α-cristobalite SiO2(101) with 4.9 Si-H per nm², O atom (in OH; bonded to H, and to Si of the surface) of reacted atomic O (turned into OH (with H from the slab, on Si)), coverage 0.61 per nm²
functional: r2SCAN on r2SCAN+rVV10 geometries
remark: other products may be lower
ground-state Bader charge of O: -1.45 e
atoms-in-molecules (AIM) charge on O with the core vacancy present and its charge counted: -0.82 e
ΔN_Bader of the adsorbate (core-hole state minus ground state, overestimates charge transfer): 0.17

bare, unpassivated (100) TiN, O atom (bonded to H and C, and to Ti of the surface; donating an H bond to N) of intact adsorbed iPrOH, coverage 0.86 per nm²
functional: r2SCAN on r2SCAN+rVV10 geometries
remark: the hole is probably overscreened in this small cell
atoms-in-molecules (AIM) charge on O with the core vacancy present and its charge counted: -0.85 e
ΔN_Bader of the adsorbate (core-hole state minus ground state, overestimates charge transfer): 0.49

OH-terminated amorphous InGaZnO4 (6.9 OH nm⁻²), surface O atom (bonded to Ga and In, and to In of the adsorbate; 0.5 Å below the adsorbate-free surface's top heavy atom) beside the adsorbed product of the step O-In(acac)2* + H2O → O-In(OH)(acac)* + Hacac (earlier: In(acac)3 binds at O-H and loses acac as Hacac), coverage 0.86 per nm²
functional: r2SCAN on r2SCAN+rVV10 geometries
remark: one small patch, and a learned potential made the glass; the surface is metastable, as it has a lower form; the product may have lower forms
ground-state Bader charge of O: -1.25 e
atoms-in-molecules (AIM) charge on O with the core vacancy present and its charge counted: -0.77 e

hydroxylated monoclinic HfO2(-111), with 2.3 terminal OH and 2.3 bridging OH per nm², surface O atom (bonded to Hf, and to Mo of the adsorbate; 0.7 Å above the adsorbate-free surface's top heavy atom) beside the adsorbed product of the step O-MoF5* + H2O → O-MoF4(OH)* + HF (earlier: MoF6 binds at O-H and loses F as HF), coverage 0.76 per nm²
functional: r2SCAN on r2SCAN+rVV10 geometries
remark: the product may have lower forms
ground-state Bader charge of O: -0.86 e

hydroxylated α-Al2O3(0001), with 15.3 bridging OH per nm², surface O atom (bonded to H and Al, and to Si of the adsorbate; donating 2 H bonds to O; 0.3 Å above the adsorbate-free surface's top heavy atom) beside intact adsorbed SiH2Cl2, coverage 0.73 per nm²
functional: r2SCAN on r2SCAN+rVV10 geometries
remark: a bond of the surface opens
ground-state Bader charge of O: -1.55 e
atoms-in-molecules (AIM) charge on O with the core vacancy present and its charge counted: -0.96 e

monoclinic HfZrO4 (HZO) (Pc), Al–C defect pair (Al_Hf–C_O), polar orthorhombic phase, Hf and Zr in alternate (001) planes, charge +3, on the O site with 2 Hf at 2.04 to 2.13 Å and 1 Zr at 2.17 Å
functional: r²SCAN
Bader charge on a single O atom at 1.9 Å from the defect centre: -1.28 e
Bader charge on a single O atom at 2.0 Å from the defect centre: -1.31 e
Bader charge on a single O atom at 2.3 Å from the defect centre: -1.43 e
Bader charge on a single O atom at 2.4 Å from the defect centre: -1.44 e
Bader charge on a single O atom at 2.5 Å from the defect centre: -1.45 e
Bader charge on a single O atom at 2.6 Å from the defect centre: -1.41 e

bare, unpassivated (-111) surface of the monoclinic polymorph of ZrO2, surface O atom (bonded to 2 Zr, and to Hf of the adsorbate; 0.1 Å above the adsorbate-free surface's top heavy atom) beside the adsorbed product of the step HfCl4 → HfCl3* + Cl*, coverage 0.75 per nm²
functional: r2SCAN on r2SCAN+rVV10 geometries
remark: the product may have lower forms
ground-state Bader charge of O: -1.28 e
atoms-in-molecules (AIM) charge on O with the core vacancy present and its charge counted: -0.79 e

hexagonal AlN (aluminum nitride) (P63mc), O substituting for N at the I1 intrinsic stacking fault on (0001), charge +1
functional: r²SCAN
QTAIM charge of O in the site adjacent to the fault plane: -1.79 e
nearest-neighbour distance of O at the site closest to the fault plane: 1.955 Å
net atomic charge of O from Bader analysis, far from the fault: -1.80 e
nearest-neighbor distance of O far from the fault: 1.955 Å